Computed values

Calculations on SrSn3As4 (R-3m, rhombohedral) with r2SCAN+rVV10 yield a D_calc of 6.22 g/cm³, an energy relative to competing phases of 63 meV atom⁻¹, a cohesive energy of 3.46 eV per atom and a density of states at the Fermi level of 0.19 per eV per atom. With PBEsol, we obtain for LuCu2Be2 (I4/mmm) a D_calc of 8.12 g/cm³ and a density of states at the Fermi level of 0.57 per eV per atom. With r2SCAN, we obtain for YZrSe2 (R-3m, rhombohedral) a D_calc of 6.31 g/cm³, an energy relative to competing phases of 214 meV atom⁻¹, a cohesive energy of 5.31 eV per atom and a density of states at the Fermi level of 0.42 per eV per atom. With LDA, we obtain for ZnMoO4 (P2/c) a D_calc of 5.97 g/cm³. In the lab, ZnMoO4 (P-1) shows a density of 4.34 g/cm³. With r2SCAN, we obtain for tantalum oxyphosphate (Imm2, orthorhombic) a D_calc of 5.89 g/cm³ and a cohesive energy of 6.43 eV per atom. With r2SCAN, we obtain for Tl2PbS2 (R-3m) a D_calc of 7.65 g/cm³, an energy relative to competing phases of -1 meV atom⁻¹ and a cohesive energy of 3.11 eV per atom. Calculations on γ-silver iodide with r2SCAN+rVV10 yield a D_calc of 5.60 g/cm³, an energy relative to competing phases of 20 meV atom⁻¹ and a cohesive energy of 2.54 eV per atom. In the lab, it shows a density of 5.67 g/cm³ (miersite, calculated from X-ray cell). In the lab, AgI (phase not stated) shows a cohesive energy of 109 kcal/mol. Calculations on sodium ditungstate (Cmc2_1, orthorhombic) with r2SCAN+rVV10 yield a D_calc of 6.43 g/cm³, an energy relative to competing phases of -2 meV atom⁻¹ and a cohesive energy of 5.90 eV per atom. Calculations on InSiTe3 (P-31m, trigonal) with r2SCAN+rVV10 yield a D_calc of 5.58 g/cm³, an energy relative to competing phases of -53 meV atom⁻¹ and a cohesive energy of 3.29 eV per atom. With r2SCAN, we obtain for Y2BeB3 (Pmm2) a D_calc of 4.60 g/cm³, a cohesive energy of 5.53 eV per atom and a density of states at the Fermi level of 0.374 per eV per atom. With r2SCAN, we obtain for ZrRh (Cmcm) a D_calc of 8.92 g/cm³, an energy relative to competing phases of -80 meV atom⁻¹, a cohesive energy of 6.44 eV per atom and a density of states at the Fermi level of 0.39 per eV per atom. With r2SCAN+rVV10, we obtain for Rb4PtZnO2 (C2/m, monoclinic) a D_calc of 5.02 g/cm³, an energy relative to competing phases of 162 meV atom⁻¹ and a cohesive energy of 2.94 eV per atom. With r2SCAN, we obtain for T′-La2PdO4 a D_calc of 7.16 g/cm³, an energy relative to competing phases of 43 meV atom⁻¹ and a cohesive energy of 6.15 eV per atom. Experimentally, it has a density of 7.177 g/cm³ (powder, X-ray). With r2SCAN+rVV10, we obtain for Ba7PbCl16 (Pmmm, orthorhombic) a D_calc of 3.79 g/cm³, an energy relative to competing phases of 21 meV atom⁻¹ and a cohesive energy of 4.47 eV per atom. Calculations on NbMo2C (I4/mmm) with r2SCAN yield a D_calc of 8.87 g/cm³, a cohesive energy of 6.62 eV per atom and a density of states at the Fermi level of 0.383 per eV per atom. Calculations on cesium aluminate (Immm, orthorhombic) with r2SCAN yield a D_calc of 3.88 g/cm³, an energy relative to competing phases of 157 meV atom⁻¹ and a cohesive energy of 5.10 eV per atom. Calculations on ZrNbS6 (Pm, monoclinic) with r2SCAN+D4 yield a D_calc of 3.87 g/cm³ and an energy relative to competing phases of 26 meV atom⁻¹. With r2SCAN+rVV10, we obtain for Sr3Sc2O5I2 (I213) a D_calc of 4.37 g/cm³, an energy relative to competing phases of 146 meV atom⁻¹ and a cohesive energy of 5.65 eV per atom. Calculations on beta-gallium selenide (P6_3/mmc, hexagonal) with vdW-DF3-opt2 yield a D_calc of 4.96 g/cm³ and an energy relative to competing phases of -66 meV atom⁻¹. When it is measured, the density is 5.03 g/cm³ (hexagonal). Calculations on ordered Hf0.5Zr0.5Cl (R3m, rhombohedral) with r2SCAN+rVV10 yield a D_calc of 6.40 g/cm³, an energy relative to competing phases of -2 meV atom⁻¹, a cohesive energy of 5.38 eV per atom and a density of states at the Fermi level of 0.20 per eV per atom. With r2SCAN, we obtain for Na2AgAsI6 (R-3, rhombohedral) a D_calc of 4.69 g/cm³, an energy relative to competing phases of 41 meV atom⁻¹ and a cohesive energy of 2.24 eV per atom. Calculations on alpha-lithium iodate with r2SCAN yield a D_calc of 4.52 g/cm³, an energy relative to competing phases of -65 meV atom⁻¹ and a cohesive energy of 3.28 eV per atom. As measured, it has a density of 4.502 g/cm³ (305 K). With r2SCAN+rVV10, we obtain for Sc2Te9 (C2/m, monoclinic) (without spin polarization) a D_calc of 5.80 g/cm³, a cohesive energy of 3.33 eV per atom and a density of states at the Fermi level of 0.163 per eV per atom. With r2SCAN, we obtain for La2Pt3Ge5 (Ibam, orthorhombic) a D_calc of 10.38 g/cm³, an energy relative to competing phases of -5 meV atom⁻¹, a cohesive energy of 5.36 eV per atom and a density of states at the Fermi level of 0.31 per eV per atom.